Simulation summary

When Pt3Se4 (space group R-3m) is calculated with r²SCAN+D4, for the best-conducting or the mean polarisation (remark: above a zero of ε1 at 0.65 eV that is too damped to count), the energy of the lowest-lying plasmon mode for the most conducting or the mean polarization is 20.93 eV.
When Co₇Fe₃ (space group P4/mmm) is calculated with r²SCAN+rVV10, the calculated band gap is 0.0 eV.
When BaCs₄I₅ (space group I4/m) is calculated with r2SCAN, the ρ is 3.94 g cm⁻³, the energy above the convex hull of competing phases is 71 meV per atom, the E_coh is 2.78 eV per atom and the density of states at the Fermi level is 0.53 per eV per atom.
When PtTe (space group R3̄m) is calculated with Eliashberg theory (on r²SCAN's linear response, with PBEsol's spin-orbit correction), the product λ⟨ω²⟩ of EPC constant and mean square phonon frequency in r2SCAN, with any SOC correction is 65 meV² and the logarithmic moment ω_log of the Eliashberg spectral function at the r2SCAN level, after any spin-orbit correction is 9.5 meV.
We ran r2SCAN on Pd₄Mg₈Ca (space group I4/mmm) and found that its phonon-limited resistivity at 300 K along the most conductive direction (r2SCAN, with any spin-orbit correction) is 7.23 uOhm cm.
When CuY₃GeSe₇ (space group P6₃) is calculated with r²SCAN+rVV10, the incompressibility is 61 GPa.
We ran r²SCAN+rVV10 on InMgLiO₃ (space group Imm2) and found that its incompressibility is 143 GPa.
We ran r²SCANh on PbTi2O6 (space group C2/m) and found that its calculated band gap is 2.2 eV.
When FeSeO₃F (space group P2₁/c) is calculated with r²SCAN+U, from the elastic constants, the vL (polycrystal) is 5.25 km s⁻¹, the transverse elastic wave velocity vt of the polycrystalline material is 2.90 km s⁻¹ and the Debye temperature θD calculated from elastic constants is 402 K.
We ran r²SCAN+rVV10 on Sc₂SbTe (space group P6₃/mmc) and found that its ρ is 5.57 g cm⁻³, its energy above the convex hull of competing phases is -15 meV per atom, its E_coh is 4.69 eV per atom and its density of states at the Fermi level is 0.61 per eV per atom.
We ran r2SCAN on the (10-14) surface of Hf2NbC (space group R-3m) and found that its γ_surf is 1.7 J/m².
We ran r2SCAN on the (20-1) surface of DyPt8P2 (space group C2/m) and found that its workfunction is 5.3 eV.